When Ge₄Se in Immm (temperature: 300) is calculated with r2SCAN meta-GGA (remark: without scattering by electrons), the lattice thermal conductivity in its best direction at 300 K by the Boltzmann equation in r2SCAN is 16.88 W/(m K), the mean lattice thermal conductivity with one isotope of each element at 300 K by the Boltzmann equation in r2SCAN is 11.07 W/(m K), the lattice thermal conductivity along a at 300 K by the Boltzmann equation in r2SCAN is 4.81 W/(m K), the lattice thermal conductivity along b at 300 K by the Boltzmann equation in r2SCAN is 16.88 W/(m K) and the lattice thermal conductivity along c at 300 K by the Boltzmann equation in r2SCAN is 8.80 W/(m K).
We ran r2SCAN meta-GGA on AlC₂P in I4̄2d (temperature: 300, grain: 20) and found that its lattice thermal conductivity in its best direction at 300 K by the Boltzmann equation in r2SCAN is 240.77 W/(m K), its mean lattice thermal conductivity with one isotope of each element at 300 K by the Boltzmann equation in r2SCAN is 236.29 W/(m K), its share of the heat-carrying phonons' scattering that is by four-phonon collisions at 300 K by the Boltzmann equation in r2SCAN is 1.4 %, its free path beyond which half of the heat is carried at 300 K by the Boltzmann equation in r2SCAN is 352.5 nm, its lattice thermal conductivity along a at 300 K by the Boltzmann equation in r2SCAN is 240.77 W/(m K) and its lattice thermal conductivity along b at 300 K by the Boltzmann equation in r2SCAN is 240.77 W/(m K).